Calculations on V7Ni8BiSr2Ba2O32(-111) (space group P1) with r2SCAN+U yield an E_surf of 0.84 J/m^2.
With DFT (r2SCAN), we obtain for BeIr3Si2 (space group P-3m1) a maximum on-site magnetic moment of 0.28 μB, a volume magnetization μ0M of 0.14 T, a magnitude of the spin polarization at the Fermi level of 71 % and an energy gain of the FM state over the most stable alternative spin configuration of 8 meV per magnetic atom.
With DFT (r2SCAN), we obtain for V11NiO18(001) (space group P1) an E_surf of 1.49 J/m^2.
With DFT (r2SCAN), we obtain for CdPt4Pd6Fe (space group P4/mmm) a maximum on-site magnetic moment of 3.49 μB, a volume magnetization μ0M of 0.40 T, a magnitude of the spin polarization at the Fermi level of 62 % and an energy gain of the FM state over the most stable alternative spin configuration of 14 meV per magnetic atom.
Calculations on K3SiPo3 (space group C2/c) with r2SCAN+rVV10 yield a formation energy from the elements of -0.78 eV per atom.
With r2SCAN+rVV10, we obtain for K4O5S (space group Cmc21) a magnetization M of 0.00 μ_B/atom.
With r2SCAN+rVV10, we obtain for AlInNaKF6 (space group F-43m) an average volume per atom of 13.5 Å^3/atom.
With DFT (r2SCAN), we obtain for In2ZnGeN4 (space group Pmn21) a calculated minimum vertical gap between the valence and conduction bands of 0.92 eV.
With hybrid DFT (HSE06), we obtain for NaGeS2 (space group P-1) an average volume per atom of 25.3 Å^3/atom.
Calculations on VTi4Th2Ca2RbO16 (space group P21/c) with r2SCAN, for its lowest face yield a surface energy of 0.30 J/m^2 and a surface ionization energy of 2.33 eV.
With r2SCAN+rVV10, we obtain for Cd4MgTe5(101) (space group I-4m2) an E_surf of 0.45 J/m^2.
With r2SCAN+rVV10, we obtain for Cr4Bi2O15 (space group C2) a formation energy from the elements of -1.67 eV per atom.